Within r2SCAN, O9 Sn1 Sr3 Ti2 (P-3m1, #164) (remark: doubtful) is found to have a directional harmonic mean hole mass ⟨1/mh*⟩⁻¹ of 1.131 m0.